We ran PBEsol on ZrCoAs (F-43m, No. 216) and found that its elastic constant C44 is 82.90 GPa, its Poisson's ratio (Hill average) is 0.275, its longitudinal speed of sound in a polycrystal is 6.068 km/s, its transverse speed of sound in a polycrystal is 3.381 km/s and its elastic Debye temperature is 444.7 K. We ran LDA on Na (Im-3m) (at 2 GPa) and found that its elastic constant C44 is 9.81 GPa and its Poisson's ratio (Hill average) is 0.373. Experimentally, Na (bcc, Im-3m) at ambient pressure has a C44 of 4.2 GPa and a Poisson's ratio of 0.34 (298 K).